Computed values

[r²SCAN+rVV10//rev-vdW-DF2] reaction CoCp(CO)2(g) + 2 SiHCl3(g) + 1/2 H2(g) → CoSi(s) + SiCl4(g) + CpH(g) + 2 CO(g) + 2 HCl(g) (remark: this method missed its lab check, putting depositions too far uphill): ZPE-uncorrected reaction energy (electronic energies only) = 2.23 eV, free energy of reaction, ΔGr, at 200 °C and a partial pressure of 1 bar for each gas = 0.57 eV, free energy of reaction, ΔGr, at 300 °C and a partial pressure of 1 bar for each gas = 0.24 eV, free energy of reaction, ΔGr, at 400 °C and a partial pressure of 1 bar for each gas = -0.08 eV
[RPBE] PH3 adsorbed on bare W(110), coverage 0.88 per nm², intact (remark: at best metastable, as a reacted form is lower in r2SCAN+rVV10): d_min(P_ads-W_surf) = 2.50 angstrom